crystal & space group & method & remark & result \\
\hline
Fm-3m PtIn2(111) on P21/c Ba2Bi2O5(10-1) & - & r2SCAN+rVV10 & this method failed a lab check: work of separation & work of separation 0.659 J/m^2 \\
interface of In0.1875Al0.5Ga0.3125P with Al0.875Ga0.125As0.5625P0.4375 grown on GaAs0.875Sb0.125(001) & - & HSE06 with spin–orbit coupling & - & conduction band lineup (second layer measured from the first layer) -0.0196 eV; valence band lineup (first layer measured from the second layer) -0.0332 eV; calculated band gap of the first layer 1.86 eV; calculated band gap of the second layer 1.81 eV \\
cubic iridium triphosphide (100)/tetragonal CZTS(001) & - & r2SCAN+rVV10 with HSE06 band edges & - & valence band lineup (film measured from the substrate) 1.03 eV; conduction band lineup (film measured from the substrate) 0.393 eV \\
cubic potassium bromide (100)/cubic lithium fluoride (100) & - & r2SCAN+rVV10 with HSE06 band edges & - & valence band lineup (film measured from the substrate) 3.09 eV; conduction band lineup (film measured from the substrate) -3.24 eV \\
trigonal actinium oxide (0001)/silica(110) (I-42d), coincidence cell 2 & - & r2SCAN+rVV10 with HSE06 band edges & - & valence band lineup (film measured from the substrate) 3.25 eV; conduction band lineup (film measured from the substrate) 0.304 eV \\
zirconia(210) (polar orthorhombic hafnia structure)/iridium(001) interface & - & r2SCAN+rVV10 with HSE06 band edges & - & barrier height ΦBn 2.73 eV \\
cubic MgAu(111)/monoclinic Co2Al9(101) junction & - & r2SCAN+rVV10 & - & work of separation 2.47 J/m^2; minimum distance across the interface d_min 2.42 Å; Φ(film) − Φ(substrate) 0.0858 eV \\
Hf5VC3 & C2/m, monoclinic & r²SCAN & - & calculated density 11.67 g/cc; formation energy ΔEcp relative to the most competing phases 165 meV atom⁻¹; cohesive energy Ec 7.20 eV atom⁻¹; DOS at EF 0.50 per eV per atom \\
Pnna BiTaO4(010) on Fd-3m Si(110) & - & r2SCAN+rVV10 with HSE06 band edges & - & valence band lineup (film measured from the substrate) -2.96 eV; conduction band lineup (film measured from the substrate) 0.140 eV \\
P42/mnm MgF2(110) on I4/mmm Bi2O2Se(101) & - & r2SCAN+rVV10 with HSE06 band edges & - & valence band lineup (film measured from the substrate) -5.77 eV; conduction band lineup (film measured from the substrate) 2.91 eV \\
orthorhombic phosphorus(010)/cubic cadmium telluride (110) & - & r2SCAN+rVV10 with HSE06 band edges & - & valence band lineup (film measured from the substrate) 0.914 eV; conduction band lineup (film measured from the substrate) 0.0157 eV \\
cubic indium phosphide (110)/monoclinic arsenic triselenide (010) & - & r2SCAN+rVV10 with HSE06 band edges & - & valence band lineup (film measured from the substrate) 0.251 eV; conduction band lineup (film measured from the substrate) -0.332 eV \\
θ-aluminium trifluoride(101) & - & r²SCAN & - & valence band maximum below the vacuum level 9.41 eV \\
rhombohedral PdCoO2(01-12)/tetragonal diiron boride (101) junction & - & r2SCAN+rVV10 & - & work of separation 2.63 J/m^2; minimum distance across the interface d_min 1.47 Å; Φ(film) − Φ(substrate) 0.824 eV \\
cubic magnesium oxide (100)/cubic barium fluoride (110) & - & r2SCAN+rVV10 with HSE06 band edges & - & valence band lineup (film measured from the substrate) 3.58 eV; conduction band lineup (film measured from the substrate) 1.44 eV \\
cubic dititanium carbide (100)/orthorhombic nickel monosilicide (111) junction & - & r2SCAN+rVV10 & - & work of separation 3.47 J/m^2; minimum distance across the interface d_min 1.87 Å; Φ(film) − Φ(substrate) -0.687 eV \\
I41/amd YSi2(101) on C2/c Bi2Se3O10(100) & - & r2SCAN+rVV10 with HSE06 band edges & this method failed a lab check: a barrier's change between two metals on one substrate & barrier height ΦBn 1.49 eV; barrier height ΦBp 3.20 eV \\
hexagonal CaAgAs(10-10)/hexagonal molybdenum ditelluride (0001) junction, coincidence cell 2 & - & r2SCAN+rVV10 & - & minimum distance across the interface d_min 2.76 Å \\
Cu2GaBSe4 & I-4, tetragonal & r²SCAN & - & net magnetization 0.00 μB/atom \\
1L-yttrium oxybromide/1L-MoSi2N4 & - & HSE06 with r2SCAN's spin-orbit shift & - & calculated band gap of the bottom layer 2.40 eV; calculated band gap of the top layer 5.89 eV \\
orthorhombic calcium stannate (010)/tetragonal Sr2ZnN2(001) & - & r2SCAN+rVV10 with HSE06 band edges & - & valence band lineup (film measured from the substrate) -1.85 eV; conduction band lineup (film measured from the substrate) 0.735 eV \\
Fm-3m Ag(100) on F-43m InSb(100) & - & r2SCAN+rVV10 & - & minimum distance across the interface d_min 2.76 Å; interface dipole potential step ΔV 0.136 eV \\
BeTe & F-43m & an estimate of the branch point (r2SCAN) & - & branch-point energy relative to the valence band maximum 0.88 eV \\
P63/mmc NiAs(10-10) on Fm-3m CaS(100) & - & r2SCAN+rVV10 & - & minimum distance across the interface d_min 2.57 Å; interface dipole potential step ΔV 1.02 eV \\
hexagonal titanium(0001)/tetragonal barium calcium tungstate (101) junction & - & r2SCAN+rVV10 & this method failed a lab check: work of separation & work of separation 1.52 J/m^2 \\
palladium disulfide monolayer contacted by nickel monoaluminide (110) & - & r2SCAN+rVV10 & the sheet didn't stay whole & work of separation without relaxation 1.88 J/m^2; vertical separation dz at the interface 2.03 Å; contact work function 4.87 eV; vacuum level change (sheet-covered minus bare surface) 0.532 eV \\
cubic lead telluride (100)/tetragonal Ba2OTe(001) & - & r2SCAN+rVV10 with HSE06 band edges & - & valence band lineup (film measured from the substrate) 0.591 eV; conduction band lineup (film measured from the substrate) -1.44 eV \\
orthorhombic gadolinium scandate (001)/cubic germanium(110) & - & r2SCAN+rVV10 with HSE06 band edges & 4f levels left out & valence band lineup (film measured from the substrate) -3.36 eV; conduction band lineup (film measured from the substrate) 2.25 eV \\
Pm-3m TiRu(111) on Cm AlGa3N4(010) [wurtzite (11-20)] & - & r2SCAN+rVV10 & this method failed a lab check: work of separation & work of separation 3.29 J/m^2 \\
hexagonal ZrNi3(10-10)/cubic lead selenide (111) junction, coincidence cell 2 & - & r2SCAN+rVV10 & - & minimum distance across the interface d_min 2.34 Å; interface dipole potential step ΔV 0.374 eV \\
1L-MoSTe/1L-PtSeTe & - & r2SCAN+rVV10 with HSE06 band edges & - & conduction band lineup (top layer measured from the bottom layer) 0.353 eV \\
MoSi2N4 monolayer contacted by antimony(0001) & - & r2SCAN+rVV10 & - & work of separation without relaxation 0.242 J/m^2; vertical separation dz at the interface 3.56 Å; contact work function 4.29 eV; vacuum level change (sheet-covered minus bare surface) -0.208 eV \\